DFT results

formula, symmetry, case, method, frequency at 50% cumulative lattice thermal conductivity [cm^-1], frequency at 90% cumulative lattice thermal conductivity [cm^-1]
EuSbO₄, P2₁/c, T/K = 300, r²SCAN, 56, 171
BaZn₂(BO₃)₂, P2₁2₁2₁, T/K = 300, r²SCAN, 36, 130